transition-state theory on r2SCAN+rVV10 with PBEsol's prefactor gives a single Nb adatom at a B step (with a triangular microfacet) of Ru(0001) (remark: this method missed its lab check on barriers; the slab's magnetism may be an artefact) a hopping rate per path along the step edge, at its foot, at 25 °C of 840 s⁻¹, a hopping rate per path along the step edge, at its foot, at 100 °C of 65000 s⁻¹, a hopping rate per path along the step edge, at its foot, at 250 °C of 9.3e+06 s⁻¹ and a hopping rate per path along the step edge, at its foot, at 400 °C of 1.5e+08 s⁻¹. transition-state theory on RPBE gives a single Sn adatom at a close-packed step of Ni(100) (remark: the same calculation in r2SCAN+rVV10 missed its lab check on barriers) a hopping rate per path along the step edge, at its foot, at 25 °C of 5.1e+07 s⁻¹, a hopping rate per path along the step edge, at its foot, at 100 °C of 4.3e+08 s⁻¹, a hopping rate per path along the step edge, at its foot, at 250 °C of 4.8e+09 s⁻¹ and a hopping rate per path along the step edge, at its foot, at 400 °C of 1.9e+10 s⁻¹. transition-state theory on RPBE with r2SCAN+rVV10's prefactor gives a single Mg adatom at an A step (with a square microfacet) of Zn(0001) (remark: the same calculation in r2SCAN+rVV10 missed its lab check on barriers; only a scale, as the barrier is under 3 kT) a hopping rate per path along the step edge, at its foot, at 25 °C of 5.5e+11 s⁻¹, a hopping rate per path along the step edge, at its foot, at 100 °C of 7.8e+11 s⁻¹, a hopping rate per path along the step edge, at its foot, at 250 °C of 1.2e+12 s⁻¹ and a hopping rate per path along the step edge, at its foot, at 400 °C of 1.5e+12 s⁻¹. transition-state theory on RPBE with r2SCAN+rVV10's prefactor predicts that a single Al adatom at an A step (with a square microfacet), with Mg in every second site of its edge, of Al(111) (remark: the same calculation in r2SCAN+rVV10 missed its lab check on barriers; the adatom is metastable, as it's lower once it enters or rearranges the surface; the added element's arrangement is assumed; the prefactor is assumed, and may be tenfold off) has a hopping rate per path along the step edge, at its foot, at 25 °C of 6.3e+07 s⁻¹, a hopping rate per path along the step edge, at its foot, at 100 °C of 5.7e+08 s⁻¹, a hopping rate per path along the step edge, at its foot, at 250 °C of 7.1e+09 s⁻¹ and a hopping rate per path along the step edge, at its foot, at 400 °C of 2.9e+10 s⁻¹. transition-state theory on PBEsol with r2SCAN+rVV10's prefactor predicts that a single Cu adatom at a B step (with a triangular microfacet) of Os(0001) (remark: the same calculation in r2SCAN+rVV10 missed its lab check on barriers) has a hopping rate per path along the step edge, at its foot, at 25 °C of 2300 s⁻¹, a hopping rate per path along the step edge, at its foot, at 100 °C of 140000 s⁻¹, a hopping rate per path along the step edge, at its foot, at 250 °C of 1.5e+07 s⁻¹ and a hopping rate per path along the step edge, at its foot, at 400 °C of 2.1e+08 s⁻¹. transition-state theory on RPBE with r2SCAN+rVV10's prefactor predicts that an isolated In atom adsorbed at the B-type ledge of Ir(111) (triangular microfacet geometry) (remark: the same calculation in r2SCAN+rVV10 missed its lab check on barriers) has a hopping rate per path along the step edge, at its foot, at 25 °C of 4.1e+08 s⁻¹, a hopping rate per path along the step edge, at its foot, at 100 °C of 2.2e+09 s⁻¹, a hopping rate per path along the step edge, at its foot, at 250 °C of 1.5e+10 s⁻¹ and a hopping rate per path along the step edge, at its foot, at 400 °C of 4.2e+10 s⁻¹.